* Bi4Cu3La3 [I-43d, #220], temperature: 300: r2SCAN lattice thermal conductivity along the c axis at room temperature (BTE, r2SCAN) 2.19 W/mK
* In2P4SnZn [I-4, #82], temperature: 300: r2SCAN+rVV10 lattice thermal conductivity along the c axis at room temperature (BTE, r2SCAN) 38.30 W/mK